AlBN₂, two-dimensional structure by PET-OMat-S (machine-learned potential) (remark: doubtful: the cell and its end members may not have kept one structure) → ΔE_mix vs. isostructural 2D BN and 2D AlN 268.2 meV atom⁻¹
Al₃BN₄, two-dimensional structure by revPBE (remark: doubtful: the cell and its end members may not have kept one structure) → ΔE_mix vs. isostructural 2D BN and 2D AlN 195.9 meV atom⁻¹